Simulation summary

Calculations on a near-interface Ge vacancy in SiO2/Si0.75Ge0.25(110) (Si0.75Ge0.25 pseudomorphic to Si) (Si0.75Ge0.25 side of interface 2, depth 2.6 Å, 4 Si first neighbours) with TASK (remark: one site in one model; shallow levels aren't counted; includes a wider rearrangement of the stack; the defect moves or rebonds away from this site) yield a stable charge with the Fermi level at the VBM of Si0.75Ge0.25 of 0.00 e and a stable charge with the Fermi level at the CBM of Si0.75Ge0.25 of -1 e.